First-principles data

- rhombohedral Ti3Pd4 in R-3, no. 148: r2SCAN formation energy -0.56 eV per atom
- monoclinic Ca3YHf2As6 in C2/m, no. 12: r2SCAN formation energy -1.40 eV per atom
- tetragonal BaRhPF in P4/nmm, no. 129: r2SCAN formation energy -2.25 eV per atom
- TiTaMoO6 in P-31c: r²SCAN+U formation energy -2.88 eV per atom
- orthorhombic C12H12CdO6 in C2221, no. 20: r²SCAN+rVV10 formation energy -0.47 eV per atom
- monoclinic Li2CoMn(PO4)2 in P21/m, no. 11: r²SCAN+U formation energy -2.40 eV per atom
- trigonal RaPtAsO6 in P312, no. 149: r2SCAN formation energy -1.49 eV per atom
- Mn4CoAuN2 in P-6m2: r2SCAN formation energy -0.33 eV per atom